{"compound": "F2N2ScTa", "space_group": "P-4m2, no. 115", "system": "at the lattice parameters of YTaN2F2", "method": "PBE", "calculated direct gap Eg,dir [eV]": 2.407}
{"compound": "N2OZr2", "space_group": "I4/mmm, no. 139", "system": "P = 1.5 GPa", "method": "HSE06@PBE", "calculated direct gap Eg,dir [eV]": 3.318}